Computed values

Calculations on the (100) facet of TaP [I4_1md] (6.6 Å film) with PET-OMAD-S (machine-learned potential) yield a surface energy of 2.9 J/m2.
Calculations on Mg2Fe3P [R-3m] with PBEsol+SOC (remark: not the ground state) yield a density of states within about 0.4 eV of the Fermi level of 0.804 states/eV per atom, a largest spin moment on one atom of 1.744 μB and a largest orbital moment on one atom, in size of 0.050 μB.
Calculations on Ag4Y3Mg [P4/mmm] with HSE yield a density of states within about 0.4 eV of the Fermi level of 0.593 states/eV per atom.
With LDA, we obtain for the (010) facet of Bi2AgO3F [P2_1/m] (3.5 Å film) an ionization energy of 5.4 eV.